Calculated properties

hexagonal NaCdP (P6_3/mmc) / vdW-DF / enthalpy of formation: -0.35 eV/atom
Y4RuZn3 (P4/mmm) / PET-OMat-S (machine-learned potential) (remark: without LO-TO splitting) / highest-frequency Γ mode without LO–TO splitting: 190 cm⁻¹
triclinic AgSnCl3 (P1) / PBEsol / frequency of the lowest Γ-point optical mode (negative values denote imaginary frequencies): 28.98 cm⁻¹ / average electronic part of the relative permittivity: 3.932 / direction-averaged n(0): 1.983
rhombohedral Mo2Si3C5 (R3m) / PBEsol / atomic volume: 11.2 Å³ per atom
trigonal NbWSSe3 (P3m1), under 4 GPa / GFN1-xTB (tight binding) / density of states N(E) averaged over approximately E_F ± 0.2 eV: 0.788 states/eV per atom
cubic ScSeCl (F-43m) / vdW-DF-C09 (remark: without LO-TO splitting) / highest-frequency Γ mode without LO–TO splitting: 196 cm⁻¹
tetragonal NaCuHgSnSe4 (I-4), (110) biaxial strain, ε = -2.4% / SevenNet-0 (machine-learned potential) / frequency of the lowest Γ-point optical mode (negative values denote imaginary frequencies): 27.98 cm⁻¹
tetragonal LaCo5Al2 (I4/mmm) / r2SCAN / calculated energy band gap: 0.00 eV
tetragonal NaLiS (P4/nmm) / TASK / calculated E_g^dir: 5.880 eV
rhombohedral InB4NP4 (R3m) / PET-MAD-S 1.6 (machine-learned potential) / isotropic shear modulus μ (Hill approximation): 104.8 GPa / Hill-averaged Young's modulus: 256.3 GPa / elastic stiffness c11: 325.9 GPa / elastic stiffness c12: 66.05 GPa / elastic stiffness c13: 56.67 GPa / elastic stiffness c33: 376.3 GPa
orthorhombic Rb2TlI3 (Immm) / PBEsol / isotropic shear modulus μ (Hill approximation): 5.70 GPa / Hill-averaged Young's modulus: 14.93 GPa / Hill-averaged Poisson ratio: 0.310 / polycrystalline P-wave velocity: 2.130 km s⁻¹ / shear sound speed (polycrystalline): 1.117 km s⁻¹
β-Sn3N4 (P63/m) / r2SCAN / volumetric mass density: 5.859 g/cm3 / avg. NN distance r_NN: 2.032 Å / unit-cell parameter a: 8.857 Å / c: 3.439 Å / ⟨d_NN⟩ (Sn site, 4-fold coordination): 2.041 Å; vs measured: Sn3N4 (γ, spinel, Fd-3m): density 7.42 g/cm³
cubic KSrRhH6 (F-43m) / PET-OMAD-S (machine-learned potential) / isotropic shear modulus μ (Hill approximation): 18.28 GPa / Hill-averaged Young's modulus: 46.43 GPa / elastic stiffness c11: 59.95 GPa / elastic stiffness c12: 20.48 GPa / elastic stiffness c44: 17.37 GPa / Hill-averaged Poisson ratio: 0.270
cubic Cu5Sn (F-43m) / MACE-MPA-0 (machine-learned potential) / enthalpy of formation: 0.06 eV/atom
Ti5Al2 (C2/m), at 12 GPa / PET-OMAD-S (machine-learned potential) / frequency of the lowest Γ-point optical mode (negative values denote imaginary frequencies): 177.7 cm⁻¹
monoclinic As2OSe2 (C2/m) / HSE06+D3(BJ) / enthalpy of formation: -0.34 eV/atom